Within r2SCAN+rVV10, a nonpolar o-phase (Pbcn) ZrO₂ (001) film with 6 layers of metal ions and vacuum on both sides (indexed on a 5.0 × 5.6 × 5.2 Å cell, with 1 H2O taken up on each face per 28 Å² cell) (remark: this method missed its lab check; the Pbcn crystal isn't quite a minimum; it may have no barrier to the lower form; rough, as the bare film leaves this phase; only metastable) is found to have an energy change from the bare film (per H2O taken up, negative if favorable) of -1.466 eV.

Within LDA on r2SCAN+rVV10 geometries, a freestanding (001)-oriented HfO₂ thin film 12 cation layers thick, cut from the ferroelectric orthorhombic Pca2_1 phase (polar axis c, with 1 × (F⁻ added on the positive face and O replaced by F on the negative face) per 26 Å² cell) (remark: not checked against measurements; rough, as the bare film leaves this phase) is found to have an energy change from the bare film (per pair of charges put on the faces, taking up HF and giving off H2O, negative if favorable) of -2.629 eV.

a free-standing (011) film of 8 cation layers cut from polar orthorhombic (Pca21) Hf0.5Zr0.5O2 (polar axis c, Hf and Zr in alternate planes, with 1 × (O replaced by N on the positive face and H⁺ added on the negative face) per 37 Å² cell) was studied in r2SCAN on r2SCAN+rVV10 geometries (remark: not checked against measurements; rough, as the bare film leaves this phase), where its energy change from the bare film (per pair of charges put on the faces, taking up NH3 and giving off H2O, negative if favorable) equals 2.279 eV.